{"compound": "MgO2", "space_group": "Pa-3", "system": "-1.5% biaxial strain in the (001) plane", "method": "PBEsol+D3(BJ)", "static k value": 6.3}
{"compound": "Ga5N4P", "space_group": "Imm2", "method": "r²SCAN", "mean atomic volume [Å3/atom]": 12.8}